Computed values

crystal, system, theory, remark, bond distance R(F–Hf) [Å], fluorine–aluminum bond distance to the adsorbate [Å]
fluorinated (-111) facet of m-HfO2 (θ_F = 18.3 nm⁻²), "surface F atom (bonded to Hf, and to Al of the adsorbate; 0.5 Å below the adsorbate-free surface's top heavy atom) beside intact adsorbed AlMe2(OiPr), adsorbate coverage of 0.76 per nm²", r2SCAN+rVV10, "the surface is metastable, as it has a lower form; a bond of the surface opens", 2.16, 1.83